Compound; Symmetry; Case; Method; avg. transverse strain εT [%]
trigonal ordered Hf0.5Ti0.5S2; P-3m1, No. 164; +2.4% uniaxial strain along [0001]; PBE+D3(BJ); -0.097
Cr2GaC MAX phase; P63/mmc; -3% uniaxial strain along [1-100]; GGA-PBEsol; 0.725
trigonal ZrPtSe4; P-3m1, No. 164; -2% uniaxial strain along [11-20]; PBE+D3(BJ); 0.531
trigonal NiCuIn3; P3m1, No. 156; -1% uniaxial strain along [1-100]; GGA-PBEsol; 0.317